Crystal, Space group, System, observed, Method, Remark, net spin moment [μB per atom]
1T-CrTe2, -, "two-dimensional structure, 1 layer", -, rev-vdW-DF2, -, 0.79
cubic FeCo, "Pm-3m, #221", "(110) surface plane, 11.9 Å film", -, PBEsol, -, 2.22
rocksalt NiO, -, -, -, LDA, -, 0.00
RhCo2, -, "(001) slab, about 12 Å thick ({110} on the underlying cubic axes)", -, WC, -, 1.32
monoclinic CrNbSe4, "P2/m, #10", "two-dimensional structure, 2 layers", -, rev-vdW-DF2, -, 0.42
MnPtNi6, P4/mmm, -, -, PBE, -, 0.88
orthorhombic CoNiCu, "Imm2, #44", "(110) surface plane, 10.1 Å film", -, revPBE, -, 0.79
O1-CoO2, "P-3m1, #164", "two-dimensional structure, 3 layers", -, r2SCAN+rVV10, -, 0.33
orthorhombic MnCoSi, Pnma, "(010) surface, 7.2 Å film", -, LDA, -, 1.20
dhcp Co, P63/mmc, "(10-10) surface, 6.5 Å film", -, PBE, -, 1.71
orthorhombic TiNbCoRu, "Imma, #74", -, -, PBEsol, -, 0.38
Fe2CoPt, Immm, "(010) surface, 8.5 Å film", -, r2SCAN, -, 2.10
tetragonal VTaO4, "I41md, #109", -, -, RPBE, -, 0.33
rhombohedral MnCoS2, "R-3m, #166", -, -, PBE, -, 1.43
L12 MnNi3, Pm-3m, "(111) surface, 4.1 Å film", -, LDA, -, 1.40
cubic CrFe2Al, "Fm-3m, #225", "(110) surface plane, 5.9 Å film", -, PBEsol, doubtful, 0.36
tetragonal MnFeCo, "I4mm, #107", "(100) surface plane, 4.2 Å film", -, r2SCAN, -, 2.83
monoclinic Mn2NbVO7, "Cm, #8", -, -, r2SCAN+rVV10, -, 0.91
Pd2Ni3, C2/m, "(100) surface, 7.3 Å film", -, PBEsol, -, 0.57
CrTaC2, R-3m, "(10-10) surface, 3.6 Å film", -, PW91, -, 0.32
TaMnGe4, C2/m, "(100) surface, 16.3 Å film", -, LDA, -, 0.18
orthorhombic TiVO4, "Cmmm, #65", "(010) surface plane, 6.6 Å film", -, PBEsol, -, 0.17
L12 FeNi3, -, -, "saturation moment per atom = 1.2 μB (Cu3Au type, 0 K, ordered state)", PBE, -, 1.19
Ir2Ni, -, "(0001) slab, about 13 Å thick ({111} on the underlying cubic axes), with Rh for the outermost Ir", -, PBE, -, 0.42